Calculated properties

Compound	Space group	Method	E_f [eV/atom]
monoclinic Ta3BiLu12O28	P2, No. 3	r2SCANh	-3.50
LiCa2Mg12Ni4AlO20	P-1	r2SCAN+U+rVV10	-2.67